SCAN run on Br₂HK in I4/mcm, (100)-oriented surface, d_slab = 3.6 Å finished: ionization potential = 7.05 eV
HSE run on S₅Sc₅Si in C2/m, (100)-oriented surface, d_slab = 11.0 Å finished: calculated band gap = 0.00 eV
r²SCAN run on CdPbAsSb in Cm finished: lattice constant a = 7.841 Å, lattice constant b = 4.538 Å, lattice constant c = 7.870 Å, density = 6.497 g/cm³, mean distance to the nearest neighbour = 2.731 Å, mean distance from Pb to its 4 nearest neighbours = 2.875 Å
LDA run on Ge5Si3C2 in Imm2, (010) surface, 7.3 Å film (remark: doubtful: it includes the strain energy of another functional's geometry) finished: surface energy = 1.03 J/m²
LDA run on CaH₂O₅SiZn in Cc, neutral native O interstitial (Oᵢ), 40-site supercell finished: calculated widest gap near the Fermi level = 3.609 eV, calculated gap between filled and empty levels = 3.609 eV
MACE-MPA-0 (machine-learned potential) run on CoIr₂Sc₃ in P3̄m1 finished: bulk modulus = 151 GPa
HSEsol run on Hg₅Mn₂ in P4/mbm, (100)-oriented surface, d_slab = 4.9 Å finished: work function = 4.16 eV
r²SCAN run on NbRu₆Ta₂Ti₃ in I4/mmm, neutral Ta monovacancy (VTa), 24-site supercell finished: mean outward shift of the defect site's first shell of neighbours = 0.006 Å, largest shift of a host atom = 0.115 Å
optPBE-vdW run on V3Mn2Co in P4/mmm finished: density of states within about 0.2 eV of the Fermi level = 0.736 states/eV per atom, spin polarisation near the Fermi level = 46.10 %, largest spin moment on one atom = 1.046 μB
r²SCAN run on Ti4PbSn in Amm2 finished: density of states within about 0.4 eV of the Fermi level = 0.848 states/eV per atom
r²SCAN run on Sn2GeSiO8 in Imm2, (010) surface, 9.7 Å film finished: electron affinity = 5.91 eV
HSE run on Mg₃S₂Se in Immm, (010)-oriented surface, d_slab = 10.6 Å finished: mean distance to the nearest neighbour = 2.579 Å, distance between the film's outermost nuclei = 8.310 Å, shortest distance between two atoms = 2.509 Å